DFT results

Formula, Symmetry, Case, Method, Minimum Cd–Cd separation [Å]
V8CdIr7, I4mm, middle pair, DFT (r2SCAN), 3.463